Calculated properties

r²SCAN predicts that MoCrPt6 (P4/mmm) (+3% biaxial strain in the (100) plane, other dimensions held) has a density of states N(E) averaged over approximately E$_{F}$ ± 0.2 eV of 0.812 states/eV per atom, a near-E$_{F}$ spin polarization of 45.61 %, a largest local magnetic moment (spin contribution) of 3.634 μB, an E(ε) − E(0) of 42.54 meV per atom and an average of the two in-plane principal stresses (tension taken as positive) of 13.81 GPa. r²SCAN+SOC gives monoclinic Cu$_{3}$HgZn (C2/c) a density of states N(E) averaged over approximately E$_{F}$ ± 0.2 eV of 0.257 states/eV per atom. SevenNet-0 (machine-learned potential) gives trigonal Al$_{2}$LaSi$_{2}$ (P$\bar{3}$m1) a formation enthalpy of -0.45 eV/atom. HSE06 predicts that Al4NAs2Sb (R3m) has a computed electronic band gap of 0.00 eV. LDA (VWN) gives orthorhombic Co$_{5}$Cu$_{2}$Ru (Immm) (+1.5% shear strain between [001] and [100]) a magnetic moment of 0.98 μB/atom. r²SCAN predicts that ZrPdCuIn (F-43m) has a formation enthalpy of -0.54 eV/atom. r²SCAN gives cubic LaMn$_{3}$O$_{4}$ (Pm$\bar{3}$n) a theoretical density of 6.032 g/cc, a mean nearest-neighbour distance of 2.134 Å, a lattice parameter a of 5.872 Å and an avg. NN distance at the Mn site (4 neighbors) of 2.076 Å. r²SCAN gives cubic AlHf$_{3}$ (Pm$\bar{3}$n) a Hill-averaged Poisson ratio of 0.265, a v$_{L}$ (polycrystal) of 4.140 km/s, an aggregate shear-wave velocity V$_{S}$ of 2.341 km/s and a Debye temperature Θ$_{D}$ from the average sound velocity of 283.3 K. HSE06 gives CaPt2Al (P4/mmm) a density of states N(E) averaged over approximately E$_{F}$ ± 0.2 eV of 0.304 states/eV per atom. r²SCAN gives monoclinic BaHfO$_{8}$Sb$_{2}$ (C2/m) (+0.75% biaxial strain in the (001) plane) (remark: doubtful) a directional harmonic mean hole mass ⟨1/m$_{h}$*⟩⁻¹ of 3.549 m_0. BEEF-vdW gives monoclinic N (C2/c) an average volume per atom of 21.6 A^3/atom. r²SCAN predicts that trigonal FeNb$_{2}$O$_{9}$Pb$_{3}$ (P$\bar{3}$m1) (on the lattice of Ba3FeNb2O9) has a mean nearest-neighbour distance of 2.134 Å and an avg. NN distance at the Pb site (12 neighbors) of 2.896 Å. GGA-PBEsol predicts that tetragonal Ba$_{2}$Cu$_{3}$Se$_{2}$Te$_{2}$ (I4/mmm) (on the lattice of Ba2Ag3Se2Te2) has a density of states N(E) averaged over approximately E$_{F}$ ± 0.2 eV of 0.272 states/eV per atom. r²SCAN+D3(BJ) predicts that triclinic C$_{16}$H$_{11}$IO (P1) has an average volume per atom of 10.9 A^3/atom. r²SCAN predicts that tetragonal BaLuMn$_{2}$O$_{6}$ (P4/mmm) has a reflectance R at λ = 589 nm of 15.50 %, a n(589 nm) of 1.622, a 589 nm extinction coefficient of 0.896, a n(193 nm) of 2.203 and a 193 nm extinction coefficient of 0.673. PBEsol+DMFT gives monoclinic AlCo$_{2}$Cu$_{5}$ (C2/m) a max. long-lived d moment (PM state) of 0.776 μB, an instantaneous d-shell moment (maximum over sites) of 1.501 μB and a quasiparticle mass enhancement 1/Z of 2.194. r²SCAN predicts that hexagonal CInMnTi (P6$_{3}$mc) has an average volume per atom of 14.4 A^3/atom. HSE06@PBE gives orthorhombic Cl$_{2}$Li$_{5}$PS$_{4}$ (Amm2) (-1.5% uniaxial strain along [010]) a computed minimum vertical band gap of 3.821 eV. mBJ gives monoclinic In$_{2}$O$_{7}$Ti$_{2}$ (C2/m) a computed electronic band gap of 4.49 eV. r²SCAN+D3(BJ) gives orthorhombic ordered NbSn$_{1.5}$Ge$_{0.5}$ (Fdd2) (+1.2% uniaxial strain along [001]) a density of states N(E) averaged over approximately E$_{F}$ ± 0.4 eV of 0.491 states/eV per atom. r²SCAN gives AuNbN2 (R-3m) an average volume per atom of 13.4 A^3/atom. WC gives monoclinic C$_{2}$Ge$_{10}$SiSn$_{3}$ (Cm) a density of states N(E) averaged over approximately E$_{F}$ ± 0.4 eV of 0.155 states/eV per atom. PET-MAD-S 1.6 (machine-learned potential) predicts that tetragonal ordered AlP$_{0.2}$Sb$_{0.8}$ (I$\bar{4}$) has a formation enthalpy of -0.33 eV/atom. SevenNet-0 (machine-learned potential) gives Pb2ZnNSb (P21/m) an average volume per atom of 26.3 A^3/atom. PET-OMat-S (machine-learned potential) predicts that MoCrW (P-4m2) has an average volume per atom of 15.1 A^3/atom. AM05 gives orthorhombic Nb$_{6}$TaZr (Amm2) (+2.4% shear strain between [001] and [010]) a computed electronic band gap of 0.00 eV. SOGGA gives orthorhombic B$_{6}$V$_{5}$ (Cmmm) (remark: doubtful: it includes the strain energy of another functional's geometry) a formation enthalpy of -0.92 eV/atom. GGA-PBEsol gives trigonal Ag$_{4}$Au$_{3}$Cu$_{2}$In$_{3}$ (P3m1) a formation enthalpy of 0.05 eV/atom. HSE06 gives SrPbGeSe4 (Ama2) (+1.2% shear strain between [100] and [010]) a computed electronic band gap of 2.24 eV. PBEsol+DMFT gives tetragonal FeIr$_{5}$V$_{4}$ (P4/mmm) a max. long-lived d moment (PM state) of 1.728 μB, an instantaneous d-shell moment (maximum over sites) of 2.369 μB and a quasiparticle mass enhancement 1/Z of 1.906. r²SCAN predicts that trigonal Fe$_{3}$NiPt$_{2}$ (P3m1) has an average volume per atom of 13.2 A^3/atom. r²SCAN+D3(BJ) gives tetragonal Nb$_{5}$Se$_{2}$ (I4/mmm) a density of states N(E) averaged over approximately E$_{F}$ ± 0.2 eV of 0.687 states/eV per atom, a C11 of 255.0 GPa, a C12 of 111.9 GPa, a C13 of 36.85 GPa, a C33 of 87.69 GPa and a C44 of -44.46 GPa.